We ran mBEEF on Sc2InSe [R3m, rhombohedral] and found that its density of states within about 0.2 eV of the Fermi level is 0.637 states/eV per atom and its mean Fermi velocity is 3.415 10⁵ m/s. We ran PBEsol on Pt2Ge [P6_3/mmc, hexagonal] (using the Ni2Ge cell parameters) and found that its density of states within about 0.2 eV of the Fermi level is 0.409 states/eV per atom.